Simulation summary

Task: estimate the optB86b-vdW+U result for hexagonal U3O8 (started as P-62m) (remark: doubtful: it includes the strain energy of another functional's geometry).
Answer: energy difference ΔE with respect to the Cmmm phase 66.14 meV/atom

Q: What does DFT-HSE06 give for CdHg3Zn3Se7 in R3m?
A: The computed minimum direct energy gap is 0.664 eV and the median photon energy hν for optical transitions is 5.070 eV.

Q: What does PET-OMat-S (machine-learned potential) give for Si3Bi4 in P-43m, #215?
A: The lowest zone-centre optic mode frequency (negative when imaginary) is 45.00 cm^-1.

Q: What does DFT-r2SCAN give for AgAl2S4 in P-42m (+1.5% biaxial strain in the (001) plane)?
A: The average volume per atom is 22 Å3/atom.

Q: What does OFR2 give for Ga6AlAsSb6 in R3m?
A: The electronic density of states near the Fermi level (within about 0.4 eV) is 0.054 states/eV per atom.

Q: What does DFT-PBEsol give for TiZrHf2O8 in C2/m, #12 (+1.5% biaxial strain in the (001) plane)?
A: The average volume per atom is 12 Å3/atom.

Task: estimate the DFT-r2SCAN result for Y4Au4SiGe3 in Cm (-1.2% biaxial strain in the (010) plane).
Answer: electronic density of states near the Fermi level (within about 0.4 eV) 0.389 states/eV per atom, E_strain 2.786 meV/atom and mean biaxial stress (tension positive) -1.848 GPa

Q: What does PET-OMat-S (machine-learned potential) give for Sn4S3Te in Cmmm, #65 (at 4 GPa)?
A: The average volume per atom is 25 Å3/atom.